Simulation summary

K6 O7 Ti2 [P21/c, no. 14]
functional: r2SCAN shifted to the HSE06 gap
refractive index n along [010] at λ = 589 nm: 1.68
refractive index at 589 nm at 49° to the c axis: 1.70
RI at 589 nm (vibration direction 16° from a): 1.72

KGe2Cl5 [I4/mcm]
functional: r2SCAN+rVV10
valence-band separation E_v1 − E_v2: 0.05 eV

C12H7LaN2O7 [Cc, no. 9]
functional: r2SCAN+rVV10
La 5d PDOS per atom integrated over occupied states: 1.1
centre of gravity of the occupied La 5d states with respect to the top of the valence band: -4.04 eV
La 4f PDOS per atom integrated over occupied states: 0.2
centre of gravity of the occupied La 4f states with respect to the top of the valence band: -2.78 eV
C 2p PDOS per atom integrated over occupied states: 2.4
centre of gravity of the occupied C 2p states with respect to the top of the valence band: -5.41 eV

V5Ni4Pt [P4/mmm]
functional: r²SCAN
mean atomic volume: 12.3 A^3/atom

V6FeAl [Pm-3]
functional: r²SCAN
net magnetization: 0.08 μB/atom

Ca1 Cl4 Mg1 [P2/m, no. 10]
functional: r2SCAN+rVV10
hole effective mass at 2° from the normal to the bc plane: 0.71 m_e
effective mass of holes at 2° to the c-axis: 4.1 m_e
hole effective mass along the b axis: 4.8 m_e

Cs3Sr2USe6 [C2/m]
functional: r2SCAN+rVV10
formation enthalpy: -1.82 eV atom⁻¹

Mg3 Sc3 Zn2 [R3m, no. 160]
functional: r²SCAN
compression modulus: 59 GPa

BaIr2P2 [I4/mmm]
functional: r²SCAN
real part of the dielectric function at 633 nm: 4.4
imaginary relative permittivity (2nk) at 633 nm: 11

Pt4 Sb3 Sn1 [Pmm2, no. 25]
functional: r²SCAN
density of states at the Fermi level: 0.38 per eV per atom

Mo1 O6 Rh2 [P-31m, no. 162]
functional: r²SCAN
G-modulus: 117 GPa
Young's modulus E: 306 GPa
ν: 0.31
calculated density: 7.08 g cm⁻³
bulk modulus: 260 GPa
universal anisotropy: 1.5

Ce1 O6 Rb2 Te1 [Fm-3m, no. 225]
functional: r²SCAN
hull distance: 0.0 meV per atom
E_coh per atom: 4.68 eV atom⁻¹
calculated density: 5.97 g cm⁻³
formation energy with SOC: -2.198 eV atom⁻¹

Al1 Mn2 Zn1 [P4/mmm, no. 123]
functional: r²SCAN
compression modulus: 86 GPa

Li1 Mo1 O4 Si1 [Cmcm, no. 63]
functional: r2SCAN+U
largest local spin moment inside an integration sphere: 1.74 Bohr magnetons
E(best non-AM order) − E(best AM order): -0.7 meV per magnetic atom

GdYRu2Si4 [Pm]
functional: r²SCAN
spontaneous magnetization: 0.59 T
spin polarization of the density of states at the Fermi level: -8 %

C8H7ClO2 [P21/c, no. 14]
functional: r2SCAN+rVV10
CBM effective mass: 4.30 m_e

Rb3HSe [Pm-3m]
functional: r2SCAN+rVV10
mean atomic volume: 30.7 A^3/atom

As1 Na2 Rb1 [Pmmn, no. 59]
functional: r2SCAN+rVV10
mean atomic volume: 31.1 A^3/atom

NaInWF6 [P-31c]
functional: r2SCAN+U
in-plane (ab) hole effective mass: 2.4 m_e
hole mass parallel to the c-axis: 1.6 m_e

Mo1 Nb6 W5 [Immm, no. 71]
functional: r²SCAN
compression modulus: 241 GPa

Ca2Rh4ZnSn3 [P-4m2]
functional: r²SCAN
remark: metallic, and in good metals electrons carry most of the heat
bulk modulus divided by modulus of rigidity: 4.32
longitudinal sound velocity: 4.33 km/s
transverse sound velocity: 1.82 km/s
v_m: 2.06 km/s
Debye temperature T_D: 224 K
minimum lattice contribution to the thermal conductivity: 0.59 W/(m·K)

anti-Th3P4-type Tb4Bi3
functional: r2SCAN+rVV10
mean atomic volume: 29.2 A^3/atom

Fe1 Ir1 Pu1 U1 [F-43m, no. 216]
functional: r²SCAN
absorption cross section per particle volume (C_abs/V) for a small sphere immersed in water, 400 to 700 nm: 10 μm²/μm³
absorption cross section per particle volume (C_abs/V) for a small sphere immersed in water, 700 to 1350 nm: 2.3 μm²/μm³

ordered InSb0.5As0.5 [I-42d, no. 122]
functional: r2SCAN+rVV10
d_NN(In–As): 2.65 angstrom
d_NN(In–Sb): 2.81 angstrom